Simulation summary

r²SCAN+rVV10 gives a CaGeN2(110)/CaMoO4(001) stack a work of separation of 1.64 J/m², a shortest distance across of 1.85 Å and an interface dipole of -1.62 eV.